Calculated properties

CaMg<sub>5</sub>Sn<sub>2</sub> (Immm, No. 71) was studied in r2SCAN meta-GGA, where its ε″ (interband, 3 eV) equals 17 and its ε″ (interband, 5 eV) equals 3.0.
Within r2SCAN meta-GGA, BiIn<sub>2</sub>TeO<sub>8</sub> (Cmmm, No. 65) is found to have a formation energy of -1.39 eV/atom.
Within r2SCAN+rVV10, C10H9BrO3 (P21) is found to have a formation energy of -0.21 eV/atom.
Within r2SCAN+rVV10 shifted to the HSE06 gap, Cs<sub>6</sub>AuCl<sub>5</sub> (C2/m, No. 12) is found to have a refractive index in the long-wavelength limit of 1.69, an electronic part of the relative permittivity (ε<sub>el</sub>) of 2.85, an index of refraction at 589 nm of 1.73, an optical birefringence (λ → ∞) of 0.000, a birefringence at 589 nm of 0.001 and an Abbe number V<sub>d</sub> of 23.
Within r2SCAN+rVV10, K<sub>3</sub>Ag<sub>2</sub>SnCl<sub>9</sub> (P-3m1, No. 164) is found to have an ε″ (interband, 0.5 eV) of 0.76, an ε″ (interband, 0.75 eV) of 0.80, an ε″ (interband, 1 eV) of 0.87, an ε″ (interband, 1.25 eV) of 1.0, an ε″ (interband, 1.5 eV) of 1.4 and an ε″ (interband, 2 eV) of 1.3.
Within r2SCAN meta-GGA, V<sub>13</sub>Ga<sub>3</sub> (Amm2, No. 38) is found to have a g(E<sub>F</sub>) of 0.77 per eV per atom.
Within r2SCAN meta-GGA, BaInNpO<sub>6</sub> (P-31c, No. 163) is found to have a volume of 17.2 Å³/atom.
Within r2SCAN meta-GGA, Sr<sub>2</sub>Ir<sub>3</sub>Sn (R-3m, No. 166) is found to have a reflectance at a wavelength of 450 nm of 56 %, a reflectance at a wavelength of 550 nm of 63 %, a reflectance at a wavelength of 633 nm of 68 % and a reflectance at a wavelength of 650 nm of 69 %.